Simulation summary

Within r2SCAN+D3(BJ), a two-dimensional (2D) nanosheet of orthorhombic astatine (space group No. 64) (N = 3 layers) is found to have a calculated direct band gap of 0.955 eV.